Calculated properties

optB86b-vdW on r2SCAN geometries predicts that Cr solute in VN in P-6m2 (chemical potentials bounded by the elemental phases or spontaneous vacancy formation, competing compounds not considered) (remark: the same calculation in r2SCAN missed its lab check) has an equilibrium E_a for V-vacancy-assisted diffusion from the ground-state site, V-rich of 7.43 eV and an activation energy for V-vacancy-mediated diffusion at equilibrium under N-rich conditions, referenced to the most stable site of 4.70 eV.